First-principles data

2H-germanium, started as lonsdaleite by DFT-PBEsol -> B<sub>0</sub> 66 GPa; vs experiment: Ge (diamond structure, Fd-3m): bulk modulus = 77 GPa (single crystal)